DFT results

crystal & case & functional & remark & result \\
\hline
Ru(cyclo-C(CHCH₃)CHCHCHCHCH)(CH₂CHCHCH₂)* → Ru(CH₂CHCHCH₂)* + cyclo-C(CHCH₃)CHCHCHCHCH* on Ru(0001) & - & RPBE//rev-vdW-DF2 & this method puts whole depositions too far uphill & reaction energy with each species adsorbed separately -0.73 eV \\
amorphous Ta2O5 with 4.7 OH per nm² & reaction Ru(dmbd)(CO)3 → Ru(dmbd)(CO)2* + CO (Ru(dmbd)(CO)3 = tricarbonyl(2,3-dimethylbutadiene)ruthenium), 1.27 nm² cell & r2SCAN+rVV10 & not checked against measurements; one patch of a glass that a learned potential made; other bonds change too; the slab has a lower form & energy change of reaction from isolated reactants to adsorbed products 0.03 eV; overall reaction energy, separated reactants to separated products 0.29 eV; E_des of the gaseous product 0.26 eV \\
N-N bond scission in adsorbed N₂ to give 2 N* on Mo(111) & - & RPBE//rev-vdW-DF2 & not checked against measurements & reaction energy with each species adsorbed separately -1.71 eV \\
loss of one F ligand from Al(CH₃CH(CH₂)CH₃)F₂* to form Al(CH₃CH(CH₂)CH₃)F* and F* on Al₃Ti(110) with Al termination & - & r2SCAN+rVV10//rev-vdW-DF2 & this method puts whole depositions too far uphill & reaction energy with each species adsorbed separately 0.49 eV \\
SiHOC(CH₃)(CHC(CH₃)(O))* → SiOC(CH₃)(CHC(CH₃)(O))* + H* on the Ru/Si-terminated (110) surface of CsCl-type RuSi & - & rev-vdW-DF2 & not checked against measurements & reaction energy with each species adsorbed separately 0.38 eV \\
dissociation of adsorbed ZnCl into adsorbed Zn and Cl on Ir(111) & - & rev-vdW-DF2 & this method puts whole depositions too far uphill & reaction energy with each species adsorbed separately 0.18 eV \\
a-SiO₂ with an OH site density of 4.1 sites/nm² & reaction [C4H10O2Si]H* + MoCl5 → [C4H10O2Si]MoCl4* + HCl at a full inhibitor layer of butyltrihydroxysilane (bound by Si(nBu)(OH)3 + H* → SiC4H11O2* + H2O; 2.8 per nm²), 1.45 nm² of surface per supercell & HSE06-D3(BJ)//r2SCAN+rVV10 & not checked against measurements; one patch of a glass that a learned potential made; the slab has a lower form & energy change of reaction from isolated reactants to adsorbed products -0.66 eV \\
the reaction CF* → C* + F* on Rh(211) & - & rev-vdW-DF2 & not checked against measurements & reaction energy with each species adsorbed separately -0.61 eV \\
pristine amorphous HfO₂ surface & etch step (*Br)2(*O)2HfBr2 → the surface without it + HfBr4(g) (HfBr4 leaving; once the site has reacted with 4 HBr), periodic surface cell, 1.19 nm² in area & rev-vdW-DF2//r2SCAN+rVV10 & not checked against measurements; it's only for a move to another site; one patch of a glass that a learned potential made & ΔE_r for forming the adsorbed products, before they desorb 0.20 eV \\
dissociation of adsorbed SiFI into SiI* and F* on Si-terminated CoSi₂(111) & - & r2SCAN+rVV10//rev-vdW-DF2 & not checked against measurements & reaction energy with each species adsorbed separately -0.03 eV \\
elementary step cyclo[C(CHCH₂)CHCHCHCH]* + O* -> cyclo[C(CHCH)CHCHCHCH]* + OH* on the Ni(111) surface & - & r2SCAN+rVV10//rev-vdW-DF2 & not checked against measurements & reaction energy with each species adsorbed separately 0.01 eV \\
otherwise clean Si(001)-2×1, with its top three layers of Ge & reaction Cl* + H* → HCl(g) (recombinative desorption) at neighbouring atoms of two dimers in one row (Ge-Cl and Ge-H), slab model with a 2.36 nm² lateral cell & rev-vdW-DF2//r2SCAN+rVV10 & not checked against measurements; a state with two lone dangling bonds may have a lower, spin-polarized form & reaction energy to the separated products 1.39 eV; reaction energy, final state = products on the surface before desorption 1.04 eV; desorption energy of the gas-phase product 0.35 eV \\
the reaction W((CH3)3CN)* → W* + (CH3)3CN* on W(110) & - & r2SCAN+rVV10//rev-vdW-DF2 & this method puts whole depositions too far uphill; a bond is so stretched that an adsorbate may be little more than its pieces; a ligand is bound by another atom than usual & reaction energy with each species adsorbed separately -0.18 eV \\
the reaction AlH2(iPr-amd)* → AlH(iPr-amd)* + H* on Al/Ni-terminated NiAl(110) & iPr-amd: N,N'-diisopropylacetamidinate & rev-vdW-DF2 & this method puts whole depositions too far uphill & reaction energy with each species adsorbed separately -0.17 eV \\
reaction ZrI4* + H* → ZrI3* + HI* on Si-terminated ZrSi2(021) (axes c < a < b) & - & r2SCAN+rVV10//rev-vdW-DF2 & this method puts whole depositions too far uphill & reaction energy with each species adsorbed separately 1.27 eV \\
bare copper(111) & reaction [C6H5S]* + Hf(NMe2)4 → NMe2* + [C6H5S]Hf(NMe2)3 (Hf(NMe2)4 = tetrakis(dimethylamido)hafnium) at a full inhibitor layer of benzenethiol (bound by PhSH → C6H5S* + ½ H2; 5.4 per nm²), less one molecule per cell,, 1.48 nm² of surface per supercell & optB88-vdW//r2SCAN+rVV10 & not checked against measurements & energy change of reaction from isolated reactants to adsorbed products 0.43 eV; overall reaction energy, separated reactants to separated products 1.22 eV \\
MgAl₂O₄ with an amorphous structure & reaction Mg-O + H2O → Mg-OH + H-O of one molecule with one Mg-O bond, at one 2.14 Å bond picked for a low product, with the attacked Mg bonded to 5 O, and the leaving O to 2 Al and 2 Mg at angles of 106°, 116° and 130° to the bond & PBE0-D3(BJ) on r2SCAN+rVV10 geometries & the same calculation in r2SCAN+rVV10 missed its lab check on reaction energies; a learned potential made the glass; other bonds change too; the search is unsure in glasses with a metal; includes a lasting rearrangement of the glass & E(product) − E(empty glass) − E(free molecule) -0.87 eV \\
the reaction cyclo[CH2CH2CH2CH2CH2]* → cyclo[CH2CH2CH2CH2CH]* + H* on N-terminated ε-TaN(10-11) & - & optB88-vdW//rev-vdW-DF2 & not checked against measurements & reaction energy with each species adsorbed separately -1.00 eV \\
breakup of surface-bound SiH₃Cl into surface-bound SiH₂Cl and H fragments on (021)-oriented, Si-terminated C49 TiSi₂ (crystal axes chosen so that a < c < b) & - & rev-vdW-DF2 & not checked against measurements & reaction energy with each species adsorbed separately -0.99 eV \\
Si(100) (2×1) reconstructed surface with every dimer atom capped by one Cl & reaction Cl* + Ge2H6 → H* + GeH2(GeH3)Cl, 1.18 nm² of surface per supercell & r2SCAN+rVV10 & not checked against measurements & energy change of reaction from isolated reactants to adsorbed products 0.14 eV; overall reaction energy, separated reactants to separated products 0.23 eV; E_des of the gaseous product 0.09 eV \\
Al₂SiO₅ with an amorphous structure & reaction Al-O + H2O → Al-OH + H-O of one molecule with one Al-O bond, for one representative 1.81 Å Al–O bond, attacked Al coordinated by 4 O, leaving O by 3 Al, at 110° and 115° to the breaking bond & rev-vdW-DF2 on r2SCAN+rVV10 geometries & the same calculation in r2SCAN+rVV10 missed its lab check on reaction energies; a learned potential made the glass; other bonds change too; the search is unsure in glasses with a metal; the attacked bond doesn't fully break & E(product) − E(empty glass) − E(free molecule) 0.10 eV \\
elementary step SiO* → O* + Si* on the Al-terminated (110) surface of γ-phase TiAl & - & rev-vdW-DF2 & not checked against measurements & reaction energy with each species adsorbed separately -0.57 eV \\
reaction H2* + Cl* → HCl* + H* on Al-terminated θ-CuAl2(001) & - & rev-vdW-DF2 & not checked against measurements & reaction energy with each species adsorbed separately 1.35 eV \\
MoO(NH)(OH)* → MoO₂(NH)* + H* on the Mo/N-terminated β-Mo₂N(001) surface & - & rev-vdW-DF2 & this method puts whole depositions too far uphill & reaction energy with each species adsorbed separately -0.57 eV \\
NH₂(ads) → NH(ads) + H(ads) on MoSi₂(112) (tetragonal, Si termination, N precoverage 9.7 nm⁻²) & slab area 1.24 × 10⁻¹⁴ cm² per cell & optB88-vdW//rev-vdW-DF2 & not checked against measurements; the surface itself rearranges; the layer rearranges into a lower form than its reference; the layer has a lower arrangement that the search missed; may include a further rebuilding of the surface & reaction energy with each species adsorbed separately -0.49 eV \\
adsorbate-free Si(001)-(2×1) with one Sb atom immediately below the reaction site & reaction AsH3(g) → AsH2* + H* (dissociative adsorption) at the two atoms of one dimer (bare Si and bare Si), slab model with a 2.36 nm² lateral cell & RPBE//r2SCAN+rVV10 & not checked against measurements & energy of reaction, from isolated reactants to product -1.62 eV; E(product, best site found) − E(separated reactants) -1.83 eV \\
bare cobalt(0001) & reaction C6H6N* + H2O → aniline + OH* at a full inhibitor layer of aniline (bound by aniline → C6H6N* + ½ H2; 2.0 per nm²), 1.47 nm² of surface per supercell & RPBE//r2SCAN+rVV10 & r2SCAN+rVV10 missed its lab check on layers' densities and losses; the reference surface isn't in its lowest form & energy change of reaction from isolated reactants to adsorbed products -0.10 eV; overall reaction energy, separated reactants to separated products -1.03 eV; E_des of the gaseous product -0.92 eV \\
hydroxylated ZrO₂(-111) in the monoclinic phase, with 4.5 bridging OH/nm² & reaction O-H* + Hf(NMe2)4 → O-Hf(NMe2)3* + HNMe2 (Hf(NMe2)4 = tetrakis(dimethylamido)hafnium) at a full inhibitor layer of acetic acid (bound by AcOH + OH* → C2H3O2* + H2O; 4.5 per nm²), less one molecule per cell,, 1.33 nm² of surface per supercell & HSE06-D3(BJ)//r2SCAN+rVV10 & not checked against measurements & energy change of reaction from isolated reactants to adsorbed products -1.52 eV; overall reaction energy, separated reactants to separated products -2.04 eV \\
SiClI₂(ads) → SiI₂(ads) + Cl(ads) on Si-terminated tetragonal WSi₂(112) & - & rev-vdW-DF2 & not checked against measurements; a pose with a barely broken bond is lower & reaction energy with each species adsorbed separately -0.52 eV \\